Computed values

B2 InPd, Lu$_\text{In}$, on 1 of 16 sublattice sites | r2SCAN+SOC | density of states within about 0.4 eV of the Fermi energy: 0.329 states/eV per atom
L12 Al$_3$Ti (space group Pm$\bar{3}$m) | GAM | density of states within about 0.4 eV of the Fermi energy: 0.586 states/eV per atom